GaAl$_3$SbAs$_3$ [R3m, No. 160]
functional: DFT-PBEsol
c$_{13}$: 34.04 GPa
c$_{33}$: 130.3 GPa
c$_{44}$: 32.46 GPa
Poisson's ratio ν$_H$ in the Hill approximation: 0.263
calculated Vickers hardness (empirical relation): 5.616 GPa
longitudinal wave speed c$_L$ in a polycrystal: 5.213 km s⁻¹

BaTiN2 [I-42d]
functional: DFT-PBEsol
c$_{13}$: 81.75 GPa
c$_{33}$: 100.7 GPa
c$_{44}$: 36.46 GPa
Poisson's ratio ν$_H$ in the Hill approximation: 0.349
longitudinal wave speed c$_L$ in a polycrystal: 5.279 km s⁻¹
polycrystalline shear wave velocity: 2.542 km s⁻¹

Ba2FeAuN [P4/mmm]
functional: DFT-PBEsol
c$_{13}$: 22.64 GPa
c$_{33}$: 252.9 GPa
c$_{44}$: 18.81 GPa
highest spin magnetic moment among all atomic sites: 0.494 μ_B
Poisson's ratio ν$_H$ in the Hill approximation: 0.294
longitudinal wave speed c$_L$ in a polycrystal: 3.685 km s⁻¹

Ag$_2$ScSn [P4/mmm, No. 123]
functional: DFT-PBEsol
c$_{13}$: 73.17 GPa
c$_{33}$: 123.3 GPa
c$_{44}$: 40.79 GPa
unscreened plasma energy averaged over polarisation directions: 5.082 eV
intraband plasma energy for polarisation parallel to the basal plane: 4.869 eV
Drude plasma frequency for light polarized along c: 5.485 eV

PNSe [P3$_2$, No. 145]
functional: DFT-PBEsol
c$_{13}$: 25.89 GPa
c$_{33}$: 105.8 GPa
c$_{44}$: 33.62 GPa
Poisson's ratio ν$_H$ in the Hill approximation: 0.231
longitudinal wave speed c$_L$ in a polycrystal: 4.737 km s⁻¹
polycrystalline shear wave velocity: 2.803 km s⁻¹

EuMn2Bi2 [P-3m1]
functional: hybrid DFT (HSE06)
remark: not the ground state
c$_{13}$: 21.88 GPa
c$_{33}$: 62.56 GPa
c$_{44}$: 23.65 GPa
highest spin magnetic moment among all atomic sites: 7.071 μ_B
Poisson's ratio ν$_H$ in the Hill approximation: 0.253
longitudinal wave speed c$_L$ in a polycrystal: 3.069 km s⁻¹

TiAg$_2$Sb [P4/mmm, No. 123]
functional: hybrid DFT (HSE06)
c$_{13}$: 66.79 GPa
c$_{33}$: 133.3 GPa
c$_{44}$: 37.91 GPa
Poisson's ratio ν$_H$ in the Hill approximation: 0.325
longitudinal wave speed c$_L$ in a polycrystal: 4.266 km s⁻¹
polycrystalline shear wave velocity: 2.173 km s⁻¹

TiCo$_4$Ag$_3$ [I4/mmm, No. 139]
functional: DFT-PBEsol
remark: doubtful
c$_{13}$: 133.8 GPa
c$_{33}$: 194.0 GPa
c$_{44}$: 95.35 GPa
highest spin magnetic moment among all atomic sites: 1.391 μ_B
Poisson's ratio ν$_H$ in the Hill approximation: 0.326
longitudinal wave speed c$_L$ in a polycrystal: 5.150 km s⁻¹

BaScPdCd [R3m, No. 160]
functional: hybrid DFT (HSE06)
c$_{13}$: 19.56 GPa
c$_{33}$: 37.39 GPa
c$_{44}$: 10.43 GPa
Poisson's ratio ν$_H$ in the Hill approximation: 0.335
longitudinal wave speed c$_L$ in a polycrystal: 3.045 km s⁻¹
polycrystalline shear wave velocity: 1.517 km s⁻¹

ZrInAl2 [I-4m2]
functional: hybrid DFT (HSE06)
c$_{13}$: 45.57 GPa
c$_{33}$: 197.1 GPa
c$_{44}$: 83.05 GPa
Poisson's ratio ν$_H$ in the Hill approximation: 0.191
longitudinal wave speed c$_L$ in a polycrystal: 6.006 km s⁻¹
polycrystalline shear wave velocity: 3.711 km s⁻¹

LaPtI [P$\bar{3}$m1, No. 164]
functional: rVV10
c$_{13}$: 22.92 GPa
c$_{33}$: 39.46 GPa
c$_{44}$: 11.80 GPa
Poisson's ratio ν$_H$ in the Hill approximation: 0.345

LaZnPO [R$\bar{3}$m, No. 166]
functional: DFT-PBEsol
c$_{13}$: 55.26 GPa
c$_{33}$: 176.4 GPa
c$_{44}$: 45.75 GPa
Poisson's ratio ν$_H$ in the Hill approximation: 0.277
longitudinal wave speed c$_L$ in a polycrystal: 5.436 km s⁻¹
polycrystalline shear wave velocity: 3.021 km s⁻¹

ZrHf$_2$SSe$_5$ [P3m1, No. 156]
functional: rVV10
c$_{13}$: 11.49 GPa
c$_{33}$: 43.46 GPa
c$_{44}$: 10.97 GPa
Poisson's ratio ν$_H$ in the Hill approximation: 0.236

TlHgRhI$_6$ [P312, No. 149]
functional: DFT-PBEsol
c$_{13}$: 12.22 GPa
c$_{33}$: 17.40 GPa
c$_{44}$: 7.76 GPa
Poisson's ratio ν$_H$ in the Hill approximation: 0.371
longitudinal wave speed c$_L$ in a polycrystal: 1.977 km s⁻¹
polycrystalline shear wave velocity: 0.895 km s⁻¹

YInSTe [R3m, No. 160]
functional: hybrid DFT (HSE06)
c$_{13}$: 11.66 GPa
c$_{33}$: 24.17 GPa
c$_{44}$: 8.97 GPa
Poisson's ratio ν$_H$ in the Hill approximation: 0.255
longitudinal wave speed c$_L$ in a polycrystal: 2.889 km s⁻¹
polycrystalline shear wave velocity: 1.656 km s⁻¹

BaPdZn$_2$ [R$\bar{3}$m, No. 166]
functional: HSE12s+SOC
c$_{13}$: 20.96 GPa
c$_{33}$: 63.45 GPa
c$_{44}$: 8.36 GPa
Poisson's ratio ν$_H$ in the Hill approximation: 0.360
longitudinal wave speed c$_L$ in a polycrystal: 3.225 km s⁻¹
polycrystalline shear wave velocity: 1.510 km s⁻¹

Ag$_2$CuIn [P4/mmm, No. 123]
functional: DFT (LDA)
c$_{13}$: 112.8 GPa
c$_{33}$: 154.9 GPa
c$_{44}$: 48.45 GPa
Poisson's ratio ν$_H$ in the Hill approximation: 0.387

CsYSe$_2$ [R$\bar{3}$m, No. 166]
functional: DFT-PBEsol
c$_{13}$: 23.72 GPa
c$_{33}$: 76.99 GPa
c$_{44}$: 24.78 GPa
Poisson's ratio ν$_H$ in the Hill approximation: 0.250
longitudinal wave speed c$_L$ in a polycrystal: 3.719 km s⁻¹
polycrystalline shear wave velocity: 2.147 km s⁻¹

Zr$_2$TiS$_3$Se$_3$ [P3m1, No. 156]
functional: r²SCAN+rVV10
c$_{13}$: 9.41 GPa
c$_{33}$: 37.85 GPa
c$_{44}$: 11.21 GPa
Poisson's ratio ν$_H$ in the Hill approximation: 0.221

VPd$_2$Pt [P4/mmm, No. 123]
functional: hybrid DFT (HSE06)
c$_{13}$: 136.3 GPa
c$_{33}$: 279.7 GPa
c$_{44}$: 115.8 GPa
highest spin magnetic moment among all atomic sites: 1.719 μ_B
Poisson's ratio ν$_H$ in the Hill approximation: 0.291
longitudinal wave speed c$_L$ in a polycrystal: 4.786 km s⁻¹

NiCo$_2$Sn$_2$ [P$\bar{6}$m2, No. 187]
functional: DFT-PBEsol
remark: not the ground state
c$_{13}$: 78.38 GPa
c$_{33}$: 313.6 GPa
c$_{44}$: 62.02 GPa
highest spin magnetic moment among all atomic sites: 1.024 μ_B
Poisson's ratio ν$_H$ in the Hill approximation: 0.312
longitudinal wave speed c$_L$ in a polycrystal: 5.104 km s⁻¹

tetragonal MgSm₂Y [P4mm]
functional: hybrid DFT (HSE06)
c$_{13}$: 13.51 GPa
c$_{33}$: 33.45 GPa
c$_{44}$: 19.49 GPa
highest spin magnetic moment among all atomic sites: 6.349 μ_B
Poisson's ratio ν$_H$ in the Hill approximation: 0.190
longitudinal wave speed c$_L$ in a polycrystal: 2.960 km s⁻¹

rhombohedral Na₃AuTe₂ [R3̄c]
functional: DFT-PBEsol
c$_{13}$: 10.96 GPa
c$_{33}$: 55.48 GPa
c$_{44}$: 7.52 GPa
Poisson's ratio ν$_H$ in the Hill approximation: 0.312
longitudinal wave speed c$_L$ in a polycrystal: 2.622 km s⁻¹
polycrystalline shear wave velocity: 1.371 km s⁻¹

SrHOI [P6$_3$mc, No. 186]
functional: DFT (LDA)
c$_{13}$: 20.06 GPa
c$_{33}$: 75.61 GPa
c$_{44}$: 9.15 GPa
Poisson's ratio ν$_H$ in the Hill approximation: 0.333
longitudinal wave speed c$_L$ in a polycrystal: 3.608 km s⁻¹
polycrystalline shear wave velocity: 1.805 km s⁻¹